DFT results

According to r2SCAN+rVV10, rock-salt InTe has a root-mean-square displacement of In along one axis at 0 K of 0.046 Å and a root-mean-square displacement of Te along one axis at 0 K of 0.043 Å. According to HSE06 with spin–orbit coupling, electrons in Ca₂ZnN₂ in I4/mmm has a thermopower at 600 K for a doping level of 1e+18 cm⁻³ of -722 μV/K, a thermopower at 600 K for a doping level of 1e+19 cm⁻³ of -523 μV/K, a thermopower at 600 K for a doping level of 1e+20 cm⁻³ of -325 μV/K and a thermopower at 600 K for a doping level of 1e+21 cm⁻³ of -131 μV/K. At the r2SCAN and HSE06 level, Lu2MnS4 in Fd-3m shows a frequency of the most intense IR-active phonon of 190 1/cm, an integrated intensity of the strongest infrared absorption band of 1779 km/mol, a total intensity of the IR-active modes of 2915 km/mol and a highest infrared-active longitudinal optical mode frequency of 342 1/cm. At the r2SCAN+rVV10 level, Bi₂Sn₂Te₅ in P3̄m1 (temperature: 300 K) shows a median speed of heat-carrying phonons along the lowest-κ direction of 0.72 km/s and a median relaxation time of heat-carrying phonons along the lowest-κ direction of 14 ps. At the r2SCAN with spin–orbit coupling level, electrons in SrBiS2F in P4/nmm (remark: The undoped crystal's own electrons and holes change the coefficient by 10 μV/K or more up to 10¹⁸ per cm³ at 600 K and up to 10¹⁹ at 900 K, and the second set's often at heavier doping and lower temperature too. Those values hang on the gap, and on giving electrons and holes the same relaxation time. r2SCAN usually makes a gap too narrow. HSE06 gives these bands a gap of 0.70 eV) shows a thermopower at 300 K for a doping level of 1e+18 cm⁻³ of -473 μV/K, a thermopower at 300 K for a doping level of 1e+19 cm⁻³ of -275 μV/K, a thermopower at 300 K for a doping level of 1e+20 cm⁻³ of -91 μV/K and a thermopower at 300 K for a doping level of 1e+21 cm⁻³ of -18 μV/K. At the r²SCAN level, Ca2MgO3 in P-3m1 shows an atomic volume of 12.2 Å3/atom. According to r²SCAN, LaInO₃ in P2₁/m has a √⟨u_a²⟩ of La at 298 K of 0.082 Å, a root-mean-square displacement of lanthanum atoms along b at 298 K of 0.071 Å, an rms vibrational amplitude of lanthanum in the c direction at 298 K of 0.077 Å, a √⟨u_a²⟩ of In at 298 K of 0.075 Å, a root-mean-square displacement of indium atoms along b at 298 K of 0.066 Å and an rms vibrational amplitude of indium in the c direction at 298 K of 0.089 Å. At the r²SCAN level, Ca5Al6O14 in Cmc21 shows a maximum longitudinal piezoelectric modulus e of 0.12 C m⁻², a largest longitudinal piezoelectric charge coefficient of 2.4 pC/N, a maximum shear piezoelectric response d_shear of 6.7 pC/N, a magnitude of the hydrostatic piezoelectric strain constant of 0.3 pC/N, a highest longitudinal piezoelectric coefficient g of 29.3 mV m/N and a square of the maximum thickness-mode electromechanical coupling factor of 0.1 %. According to HSE06, LaMn₂SiN in Cmcm has a high-frequency dielectric constant of 18.2, a RI of 4.27, a birefringence Δn of 0.546, a below-gap reflectance of 0.385 and an αe of 16.3 Å³ per formula unit. According to HSE06 with spin–orbit coupling, electrons in Cs₂PdC₂ in P3̄m1 has a (PF/τ)_max (300 K) of 21 ×10¹⁰ W/(m K² s), a (PF/τ)_max (600 K) of 49 ×10¹⁰ W/(m K² s) and a (PF/τ)_max (900 K) of 70 ×10¹⁰ W/(m K² s). At the r2SCAN and r2SCAN+rVV10 level, SrCl₂·6H₂O in P321 (remark: signs depend on the cell's orientation) shows a 11 component of the linear electro-optic tensor r of -0.80 pm/V and a 41 component of the linear electro-optic tensor r of 0.67 pm/V. According to r²SCAN, W3Mo in I4/mmm has an electron-phonon interaction constant λel-ph of 0.29, a share of the total EPC constant due to the three lowest-frequency phonon branches of 12 %, a SC transition temperature (Tc) of 0.00 K, a Tc (anisotropic) of 0.00 K, a renormalized Sommerfeld coefficient γ0(1 + λep) of 5.1 mJ/(K² mol of formula units) and a Fermi-level density of states g(EF) summed over spin of 0.42 per eV per atom. At the r²SCAN level, YPt₅Al₂ in I4/mmm shows a pressure coefficient of the highest-frequency mode of 3.0 cm-1/GPa, a Grueneisen coefficient of the highest-lying vibrational mode of 1.60, a minimum of −∂ln ωi/∂ln V over modes with ωi ≥ 50 cm-1 of 1.58 and a bulk modulus of elasticity of 190 GPa. According to r2SCAN+rVV10, Y₂MnTe₄ in Fd3̄m (remark: without LO-TO splitting) has a maximum zone-center phonon frequency (no LO-TO splitting) of 199 1/cm. According to r2SCAN with spin–orbit coupling, chalcopyrite CuInS₂ in I4̄2d (remark: The undoped crystal's own electrons and holes change the coefficient by 10 μV/K or more up to 10¹⁹ per cm³ at 600 K and up to 10²⁰ at 900 K, and the second set's often at heavier doping and lower temperature too. Those values, of which some even have their sign reversed, hang on the gap, and on giving electrons and holes the same relaxation time. r2SCAN usually makes a gap too narrow. HSE06 gives these bands a gap of 1.19 eV) has a S (undoped, τ ∝ 1/DOS, 300 K) of -522 μV/K, a S (undoped, τ ∝ 1/DOS, 600 K) of -234 μV/K and a S (undoped, τ ∝ 1/DOS, 900 K) of -148 μV/K. At the r²SCAN level, Hf2O(PO4)2 in Cmce shows a root-mean-square displacement of Hf along one axis at 0 K of 0.027 Å, a root-mean-square displacement of P along one axis at 0 K of 0.037 Å and a root-mean-square displacement of O along one axis at 0 K of 0.058 Å.